Zr<sub>2</sub>SSe<sub>3</sub> (Cm, monoclinic), nanosheet, 2 layers thick | rev-vdW-DF2 | directionally averaged hole effective mass (harmonic mean) 0.191 mₑ
GeSi2N4 (Cc) | PBE | lattice constant a 6.577 Å | b-axis lattice constant 9.393 Å | c-axis length 5.722 Å | lattice angle β of the conventional cell 125.0 degrees
LuBiV<sub>2</sub>O<sub>8</sub> (I-4, tetragonal) | r2SCAN | mean atomic volume 12.1 A^3/atom
NbS<sub>2</sub>Br<sub>2</sub> (P-1, triclinic), nanosheet, 2 layers thick | r2SCAN+D3(BJ) | cleaving energy 0.26 J m⁻²
copper (Cu) (Fm-3m, cubic), (111) surface, t<sub>film</sub> = 8.2 Å | PBEsol | work function Φ 4.93 eV [observed: work function 4.94 eV (single crystal, (111) face, clean surface)]
(110) B2 RuTi surface (Pm-3m, cubic), t<sub>film</sub> = 10.8 Å | PBE (remark: doubtful: it includes the strain energy of another functional's geometry) | surface formation energy 2.57 J m⁻²
GeSi<sub>3</sub>O<sub>8</sub> (Cmmm, orthorhombic) | PBE0@PBE | calculated largest gap near E<sub>F</sub> 6.694 eV | calculated E<sub>gap</sub> (HOMO-LUMO) 6.694 eV
potassium hexafluorocobaltate(III) (K<sub>3</sub>CoF<sub>6</sub>) (Fm-3m, cubic) | PBEsol | maximum atom-resolved spin moment 3.101 μB
In<sub>8</sub>Se<sub>5</sub>S<sub>3</sub> (Cm, monoclinic) | PET-OMAD-S+D3(BJ) (machine-learned potential) | Hill-averaged shear modulus G<sub>H</sub> 18.90 GPa | Hill Young's modulus E<sub>H</sub> 48.13 GPa | ν<sub>VRH</sub> 0.273
SnGe<sub>3</sub>I<sub>8</sub> (R-3m, rhombohedral), nanosheet, 1L | LDA | calculated lowest direct band-gap energy E<sub>dir</sub> 2.436 eV
α-niobium subcarbide (Pnma, orthorhombic), N-for-C substitution (NC), 1/8 substitution | PBEsol | substitutional energy -1.58 eV
(0001) Cu<sub>3</sub>Ga surface (P6<sub>3</sub>/mmc, hexagonal), t<sub>film</sub> = 4.3 Å | PET-OMAD-S (machine-learned potential) | surface formation energy 1.29 J m⁻²
(110) CuSn<sub>4</sub> surface (Ccce, orthorhombic), t<sub>film</sub> = 11.4 Å | PBE | mean NN distance 2.701 Å | slab thickness d between the centres of the outermost atoms 10.35 Å | shortest interatomic contact 2.666 Å
CdZn4Se5 (Cm), neutral Se vacancy (site 3 of 5), 30-atom cell, from the pure elements | PBE+D3(BJ) (remark: doubtful: it includes the strain energy of another functional's geometry) | defect formation enthalpy ΔH<sub>f</sub> 3.43 eV
PtZnGa<sub>8</sub>, (010) slab, ≈12-Å-thick layer with the outermost Ga substituted by Al, indices in the ordered crystal's lattice basis | PBE | mean NN distance 2.536 Å | geometric thickness (center to center of the outermost atoms) 8.561 Å | distance from a substituted site to the nearest host atom in the film 2.504 Å
calcium chloride (CaCl<sub>2</sub>), (001) slab, thickness ~10 Å, Ba replacing the outermost Ca atoms | HSE06@PBE | calculated band-gap energy 5.33 eV